According to PET-MAD-S 1.6 (machine-learned potential), Mo2CaO5 (space group P21/m, monoclinic) (-1.5% biaxial strain in the (100) plane) has a lowest optical phonon at the zone centre (negative if imaginary) of 87.77 cm⁻¹.
According to PBEsol, CaLaRhCo (space group Amm2) (remark: without LO-TO splitting) has a highest zone-center phonon of 287 cm-1.
At the PET-OMAD-S (machine-learned potential) level, BeCsSb (space group P-6m2, hexagonal) shows an elastic constant C44 of 13.90 GPa, a Poisson's ratio (Hill average) of 0.206, a longitudinal speed of sound in a polycrystal of 3.521 km/s, a transverse speed of sound in a polycrystal of 2.143 km/s and an elastic Debye temperature of 225.1 K.
According to LDA, Tl2MgSrCl6 (space group R-3, rhombohedral) has a volume of 26.4 Å³/atom.